Simulation summary

Fe5PdNi6 (Cmmm) by MACE-MPA-0 (machine-learned potential) → K0 183 GPa
pseudobrookite-type TiSc2O5, +0.8% biaxial strain in the (001) plane by r²SCAN → conduction-band effective mass 3.71 m_0
AlIrTcTa (F-43m) by LDA → electronic DOS in a window of about ±0.4 eV centered on the Fermi energy 0.090 states/eV per atom
Ni4Pd3Pt (I4/mmm), +1.5% biaxial strain in the (001) plane by TM → electronic DOS in a window of about ±0.2 eV centered on the Fermi energy 1.296 states/eV per atom, spin polarisation in the vicinity of the Fermi level -72.25 %, largest on-site spin moment 0.803 μ_B